Calculated properties

formula	system	functional	remark	log10 of the unblocked reaction probability per gas-surface encounter at 300 °C (no blocking by the layer)
the reaction IrCp(CO)2* → Ir(cyclo[CCHCHCHCH])(CO)2* + H* on Ir(211) precovered with 7.7 CO per nm²	1.82 nm² cell	harmonic transition-state theory on r²SCAN+rVV10//rev-vdW-DF2	the same calculation in rev-vdW-DF2 missed its lab check on clean surfaces' barriers; may be too fast, as any rise to the separated fragments isn't counted	0.0